- atomic Cl adsorbed on hydroxylated hexagonal La2O3(0001), with 10.0 OH per nm², adsorbate density 0.83 nm^-2: r²SCAN+rVV10 (remark: one of several forms of this termination; the surface is metastable, as it has a lower form) shortest bond from adsorbate Cl to surface La 3.02 Å, shortest hydrogen bond (O-H···Cl, from the surface's H to the acceptor) 2.30 Å